First-principles data

Q: What does r2SCAN give for CoIrSb2 (P-3m1)?
A: The incompressibility is 120 GPa.

Task: estimate the r2SCAN shifted to the HSE06 gap result for Zn2VO3(PO4) (Cm).
Answer: optical absorption edge at 1 μm⁻¹ (direct transitions only) 4.08 eV, computed onset energy in excess of the band gap E_g 0.16 eV, optical absorption edge at 10 μm⁻¹ (direct transitions only) 4.28 eV, absorption coefficient at 589 nm from direct transitions 0.00 per μm and η_max of an ideal 0.5 μm thick solar cell (direct transitions only) 0.0 %

Task: estimate the r2SCAN result for LaSc2Cu (P4/mmm).
Answer: EFG V_zz (La) -17.5 ×10²¹ V/m², (V_xx − V_yy)/V_zz at the La site 0.00, magnitude of the La quadrupole coupling constant 87.0 MHz, highest nuclear quadrupole resonance frequency of lanthanum 18.6 MHz, EFG V_zz (Sc) 0.28 ×10²¹ V/m² and (V_xx − V_yy)/V_zz at the Sc site 0.00

Q: What does r2SCAN+rVV10 give for Ba4Fe3Se10 (P2_1/c)?
A: The pressure coefficient of the band gap dE_g/dP is -55.5 meV/GPa, the computed band gap volume deformation potential is 2.26 eV, the computed change in the smallest direct energy gap per unit volumetric strain is 2.04 eV, the logarithmic volume derivative of the magnetic moment is 0.15 and the hydrostatic bulk modulus is 40.8 GPa.

Task: estimate the r2SCAN result for TlBeF3 (Pnma).
Answer: heat of formation -2.91 eV per atom

Q: What does r2SCAN give for NbMnIrAl (F-43m)?
A: The shear modulus G is 129 GPa, the tensile modulus is 329 GPa, the Poisson ratio (ν) is 0.27, the density is 10.8 g/cm3, the hydrostatic bulk modulus is 242 GPa and the universal anisotropy is 0.01.

Q: What does r2SCAN+U give for La2Co2O5 (Pnma)?
A: The elastic tensor component C11 is 128 GPa, the elastic tensor component C12 is 86.8 GPa, the elastic tensor component C13 is 97.8 GPa, the elastic tensor component C22 is 189 GPa, the elastic tensor component C23 is 123 GPa and the elastic tensor component C33 is 174 GPa.

Task: estimate the HSE06 result for CsAgMgBr4 (P2_1/m).
Answer: computed VBM–CBM gap 3.97 eV

Q: What does r2SCAN give for the 193Ir Mössbauer spectrum of ScMgIr (I4mm)?
A: The iridium isomer shift referenced to metallic iridium is 0.95 mm/s.

Q: What does r2SCAN give for CaHfNi2 (P4/mmm)?
A: The Ca 3d partial density of states at the Fermi level per eV per Ca atom is 0.39, the Hf 5d partial density of states at the Fermi level per eV per Hf atom is 0.70 and the Ni 3d partial density of states at the Fermi level per eV per Ni atom is 0.38.

Task: estimate the r2SCAN result for KCO2N5 (P2_1/c).
Answer: energy offset between the first and second valence bands 0.00 eV

Task: estimate the r2SCAN result for SrMg2Ag9 (R-3m).
Answer: ε_2 at 3 eV excluding the intraband (Drude) term 1.9 and ε_2 at 5 eV excluding the intraband (Drude) term 3.0

Q: What does r2SCAN give for Ba2Zn2Al3 (C2/m)?
A: The d_NN(Zn–Al) is 2.58 Å, the nearest-neighbour Al–Al distance is 2.62 Å and the d_NN(Ba–Zn) is 3.46 Å.

Q: What does r2SCAN give for NiIrGe2 (Pmc2_1)?
A: The Ni 3d PDOS per atom integrated over occupied states is 8.9, the band center ε_3d − E_F of occupied Ni states is -2.32 eV, the Ir 5d PDOS per atom integrated over occupied states is 8.1, the band center ε_5d − E_F of occupied Ir states is -3.26 eV, the Ge 4s PDOS per atom integrated over occupied states is 1.5 and the band center ε_4s − E_F of occupied Ge states is -9.24 eV.

Task: estimate the r2SCAN result for Ca2ScTaO6 (P2_1/m).
Answer: EFG V_zz (Sc) -5.17 ×10²¹ V/m², (V_xx − V_yy)/V_zz at the Sc site 0.14, magnitude of the Sc quadrupole coupling constant 27.5 MHz, highest nuclear quadrupole resonance frequency of scandium 5.89 MHz, EFG V_zz (Ta) 26.6 ×10²¹ V/m² and (V_xx − V_yy)/V_zz at the Ta site 0.16

Task: estimate the r2SCAN+rVV10 shifted to the HSE06 gap result for K2BaSbF (P4/mmm).
Answer: computed onset energy in excess of the band gap E_g 0.02 eV, optical absorption edge at 10 μm⁻¹ (direct transitions only) 2.40 eV, absorption coefficient at 589 nm from direct transitions 8.0 per μm and η_max of an ideal 0.5 μm thick solar cell (direct transitions only) 32.1 %

Q: What does r2SCAN give for CsAlTiO4 (Imm2)?
A: The volume per atom is 18.4 Å^3/atom.

Q: What does r2SCAN+rVV10 give for MgSb2Se4 (C2/m)?
A: The average atomic basin volume of magnesium from Bader analysis is 6.1 Å³, the average atomic basin volume of antimony from Bader analysis is 24.8 Å³ and the average atomic basin volume of selenium from Bader analysis is 34.9 Å³.

Task: estimate the r2SCAN+U shifted to the HSE06 gap result for Cu2CoSiO5 (C2/m).
Answer: refractive index at 589 nm at 51° to the c axis 1.92, index of refraction at 15° to the b-axis for a wavelength of 589 nm 1.97 and n(589 nm) at 22° from the a axis 1.99

Task: estimate the r2SCAN result for Ti2AlSi3 (Amm2) (remark: metallic, and in good metals electrons carry most of the heat).
Answer: κ_e (Wiedemann–Franz, 300 K) 35 W/(m·K), B/G ratio 1.23, longitudinal wave speed c_L 8.39 km/s, transverse elastic wave velocity v_t 5.24 km/s, average speed of sound 5.78 km/s, Θ_D 705 K and κ_min 1.8 W/(m·K)

Task: estimate the r2SCAN result for Sr2PdCu2 (C2/m).
Answer: EFG V_zz (Pd) 6.05 ×10²¹ V/m², (V_xx − V_yy)/V_zz at the Pd site 0.32, magnitude of the Pd quadrupole coupling constant 96.6 MHz and highest nuclear quadrupole resonance frequency of palladium 28.4 MHz

Q: What does r2SCAN+rVV10 give for In2SbAs (P-4m2)?
A: The solar absorptance α_s (opaque) is 62 %, the fraction of daylight transmitted by a 10-nm-thick film is 36 %, the spectral width of the indefinite-permittivity range is 0.00 eV and the mean imaginary part of the interband dielectric function from 800 to 2500 nm is 3.3.

Task: estimate the r2SCAN result for Hf6IrSb2 (P-62m).
Answer: unscreened free-electron (Drude) plasma energy 3.53 eV, smallest principal value of unscreened ħω_p 1.86 eV, ħω of the lowest plasmon 18.17 eV, solar absorptance α_s (opaque) 45 %, fraction of daylight transmitted by a 10-nm-thick film 22 % and spectral width of the indefinite-permittivity range 0.00 eV

Q: What does r2SCAN with spin–orbit coupling give for Cs5AsS4Cl2 (Amm2)?
A: The magnitude of the valence-band spin splitting is 1 meV and the spin splitting of the conduction band is 1 meV.